compound & system & theory & remark & ¹⁷O NMR quadrupolar coupling parameter C_Q [MHz] \\
\hline
amorphous InGaZnO4 of low density (5.53 g/cm³) & O atom (bonded to 1 In, 1 Ga and 2 Zn; 2.51 Å from the defect) at an O vacancy holding two H (charge +2; as one H on metal and a hydroxyl; the missing O was bonded to 2 In, 1 Ga and 1 Zn; nearest metals Ga at 1.7 Å, Zn at 2.0 Å, In at 2.6 Å, In at 2.9 Å and Ga at 3.1 Å) & HSE06 on r2SCAN geometries & such values missed their lab check; a learned potential made the glass & -3.41 \\